PBEsol run on U2IrC2 (I4/mmm, #139) finished: E_f = -0.29 eV atom⁻¹
HSE06 run on MgNi2Al (P6_3/mmc, #194) finished: E_f = -0.35 eV atom⁻¹
BEEF-vdW run on MnNiSn (Cmcm) (remark: doubtful: it includes the strain energy of another functional's geometry) finished: E_f = -0.11 eV atom⁻¹
RPA@r2SCAN run on InGa2AlP4 (I-4, #82) finished: E_f = -0.54 eV atom⁻¹
r2SCAN run on PdPt2NiGe2 (P3m1, #156) finished: E_f = -0.37 eV atom⁻¹
LDA run on Mg2Cd2S3Se (R-3m, #166) (remark: doubtful: it includes the strain energy of another functional's geometry) finished: E_f = -1.14 eV atom⁻¹
r2SCAN run on In4CO4 (Cmc2_1, #36) finished: E_f = -1.10 eV atom⁻¹
PBEsol run on NaInMoF6 (P312) finished: E_f = -2.32 eV atom⁻¹
MACE-MPA-0 (machine-learned potential) run on Ga5Al2N5Sb2 (R3m, #160) finished: E_f = -0.38 eV atom⁻¹
PET-OMAD-S+D3(BJ) (machine-learned potential) run on C2H6ISb (Pbca) finished: E_f = -0.18 eV atom⁻¹
SevenNet-l3i5 (machine-learned potential) run on Cr3AlN2 (P63/mmc) finished: E_f = -0.36 eV atom⁻¹
LDA run on GaPbBi2 (Fm-3m, #225) finished: E_f = 0.14 eV atom⁻¹
HSE06 run on VCrC (P-31m, #162) finished: E_f = -0.04 eV atom⁻¹
PET-MAD-S 1.6+D3(BJ) (machine-learned potential) run on CsGeN (P4/nmm, #129) finished: E_f = 0.06 eV atom⁻¹
PET-OMat-S (machine-learned potential) run on Cd2Mg4Se3Te3 (P3m1, #156) finished: E_f = -0.87 eV atom⁻¹
N12 run on Cu2ScAlSe4 (I-42m, #121) finished: E_f = -0.69 eV atom⁻¹
PBEsol run on NiAgRu3 (Cm) finished: E_f = 0.33 eV atom⁻¹
LDA run on Ca2ZnO3 (P-3m1, #164) (remark: doubtful: it includes the strain energy of another functional's geometry) finished: E_f = -2.70 eV atom⁻¹
r2SCAN-L run on IrCu2Te6 (P-31m, #162) (remark: doubtful: it includes the strain energy of another functional's geometry) finished: E_f = -0.10 eV atom⁻¹
MACE-MPA-0 (machine-learned potential) run on Ti7Sn4 (R-3m, #166) finished: E_f = -0.32 eV atom⁻¹
rev-vdW-DF2 run on Al3B5N6As2 (Pmm2, #25) finished: E_f = -0.34 eV atom⁻¹
PBEsol run on Nb3Ru (Pm-3n, #223) finished: E_f = -0.21 eV atom⁻¹
RPA@r2SCAN run on TiMnRhGe (F-43m, #216) finished: E_f = -0.61 eV atom⁻¹
PBEsol run on BaIrAlO6 (P-31m, #162) finished: E_f = -1.65 eV atom⁻¹
r2SCAN run on HfZrCr4 (P-3m1, #164) finished: E_f = 0.15 eV atom⁻¹
r2SCAN run on RuGa2Al6 (P-62m) finished: E_f = -0.21 eV atom⁻¹
SevenNet-l3i5 (machine-learned potential) run on Rh2Pd2SbAs (P4mm, #99) finished: E_f = -0.44 eV atom⁻¹
HSE06 run on V5ZnC2 (Immm, #71) finished: E_f = -0.46 eV atom⁻¹
rSCAN run on Sc2GeTe4 (I-4m2) (remark: doubtful: it includes the strain energy of another functional's geometry) finished: E_f = -0.93 eV atom⁻¹
HSE06 run on NiPd2Co (I4/mmm, #139) (remark: doubtful: it includes the strain energy of another functional's geometry) finished: E_f = -0.23 eV atom⁻¹
OFR2 run on ZrCo2In (Fm-3m, #225) finished: E_f = -0.31 eV atom⁻¹
RPA@PBEsol run on CoIn4 (Im-3m, #229) (remark: doubtful: it includes the strain energy of another functional's geometry) finished: E_f = 0.04 eV atom⁻¹